First-principles data

At the HSE06 on r2SCAN geometries (VASP) level, bismuth occupying the silicon site at a triple Shockley fault with (5,3) stacking on the (0001) plane of SiC (carborundum) (space group #186) (polytype 4H, Zhdanov indices listed towards the silicon face, defect charge +1, with respect to its bulk h site on whichever side of the polar fault is lower in energy) (remark: not checked against measurements; uncertain by about 0.01 eV from the potential step across the fault) shows a site energy (0.9 Å from the fault's middle towards the anion face, in cubic stacking) of 0.204 eV, a site energy (1.6 Å from the fault's middle towards the cation face, in hexagonal stacking) of 0.194 eV and a site energy (3.5 Å from the fault's middle towards the anion face, in cubic stacking) of 0.127 eV. At the r2SCAN (VASP) level, Bi solute atom at an As lattice site, coherent TB on (111), in GaAs (gallium(III) arsenide) (space group #216) (rotation twin, charge state 0, relative to the same site in the bulk) (remark: not checked against measurements) shows a site energy (1.2 Å from the fault's middle towards the cation face, in hexagonal stacking) of -0.030 eV, a site energy (2.1 Å from the fault's middle towards the anion face, in cubic stacking) of -0.006 eV, a site energy (4.5 Å from the fault's middle towards the cation face, in cubic stacking) of 0.001 eV and a site energy (5.3 Å from the fault's middle towards the anion face, in cubic stacking) of 0.000 eV.